Simulation summary

tetragonal ordered MgGe₀.₅Si₀.₅As₂ in I4̄ by DD-r2SCANH with spin-orbit coupling → DD-r²SCANH direct–fundamental gap difference E_g,dir − E_g 0.14 eV
orthorhombic InS in Pnnm by DD-r2SCANH with spin-orbit coupling → DD-r²SCANH direct–fundamental gap difference E_g,dir − E_g 0.60 eV
Cu2MgSiSe4 in Pmn21 by DD-r2SCANH with spin-orbit coupling → DD-r²SCANH direct–fundamental gap difference E_g,dir − E_g 0.00 eV
CuZn2GaS4 in I-42m by DD-r2SCANH with spin-orbit coupling → DD-r²SCANH direct–fundamental gap difference E_g,dir − E_g 0.00 eV
cubic Ca3 Te4 Zn1 in P4̄3m by DD-r2SCANH with spin-orbit coupling → DD-r²SCANH direct–fundamental gap difference E_g,dir − E_g 0.00 eV
cubic Cu3 Se4 V1 in P4̄3m by DD-r2SCANH with spin-orbit coupling → DD-r²SCANH direct–fundamental gap difference E_g,dir − E_g 0.36 eV
cubic BaSnO₃ by DD-r2SCANH with spin-orbit coupling → DD-r²SCANH direct–fundamental gap difference E_g,dir − E_g 0.38 eV
tetragonal Ag2 Ge1 Mg1 O4 in I4̄ by DD-r2SCANH with spin-orbit coupling → DD-r²SCANH direct–fundamental gap difference E_g,dir − E_g 0.20 eV
monoclinic S1 Se2 Zn3 in Cc by DD-r2SCANH with spin-orbit coupling → DD-r²SCANH direct–fundamental gap difference E_g,dir − E_g 0.00 eV
tetragonal O4 Sn2 Ti1 in P4₂/mbc by DD-r2SCANH with spin-orbit coupling → DD-r²SCANH direct–fundamental gap difference E_g,dir − E_g 0.03 eV
monoclinic Ca5 N6 Si2 in C2/c by DD-r2SCANH → DD-r²SCANH direct–fundamental gap difference E_g,dir − E_g 0.21 eV
orthorhombic O4 S3 Y4 in Amm2 by DD-r2SCANH with spin-orbit coupling → DD-r²SCANH direct–fundamental gap difference E_g,dir − E_g 0.00 eV
rhombohedral ordered Mg₀.₅Zn₀.₅TiO₃ in R3 by DD-r2SCANH with spin-orbit coupling → DD-r²SCANH direct–fundamental gap difference E_g,dir − E_g 0.06 eV
triclinic Ga4 O11 Sc4 in P1 by DD-r2SCANH with spin-orbit coupling → DD-r²SCANH direct–fundamental gap difference E_g,dir − E_g 0.15 eV
monoclinic Cd1 Cu2 S2 Se2 Si1 in C2 by DD-r2SCANH with spin-orbit coupling → DD-r²SCANH direct–fundamental gap difference E_g,dir − E_g 0.00 eV
monoclinic In1 O9 Ta3 in P2₁/m by DD-r2SCANH with spin-orbit coupling → DD-r²SCANH direct–fundamental gap difference E_g,dir − E_g 0.08 eV
Pb2Ti3O8 in C2/m by DD-r2SCANH with spin-orbit coupling → DD-r²SCANH direct–fundamental gap difference E_g,dir − E_g 0.22 eV
2H-MoTe₂ in P6₃/mmc by DD-r2SCANH with spin-orbit coupling → DD-r²SCANH direct–fundamental gap difference E_g,dir − E_g 0.22 eV
rhombohedral Mo1 O12 Sc6 in R3̄ by DD-r2SCANH with spin-orbit coupling → DD-r²SCANH direct–fundamental gap difference E_g,dir − E_g 0.09 eV
orthorhombic O5 Ta1 V1 in P2₁2₁2₁ by DD-r2SCANH with spin-orbit coupling → DD-r²SCANH direct–fundamental gap difference E_g,dir − E_g 0.07 eV
Sn4SiSe6 in Cc by DD-r2SCANH with spin-orbit coupling → DD-r²SCANH direct–fundamental gap difference E_g,dir − E_g 0.16 eV
rhombohedral Ga1 Mg2 O6 Sb1 in R3 by DD-r2SCANH with spin-orbit coupling → DD-r²SCANH direct–fundamental gap difference E_g,dir − E_g 0.19 eV
orthorhombic Ag1 Ca1 O4 V1 in Pnma by DD-r2SCANH with spin-orbit coupling → DD-r²SCANH direct–fundamental gap difference E_g,dir − E_g 0.15 eV
monoclinic Ba1 O5 Ti2 in C2 by DD-r2SCANH with spin-orbit coupling → DD-r²SCANH direct–fundamental gap difference E_g,dir − E_g 0.52 eV